{"compound": "triclinic In₆AlPSb₆", "space_group": "P1", "system": "neutral Al-on-Sb antisite (site 4 of 6), relative to the pure elements, supercell of 28 atoms", "method": "LDA", "remark": "doubtful: it includes the strain energy of another functional's geometry", "E_f [eV]": 1.91}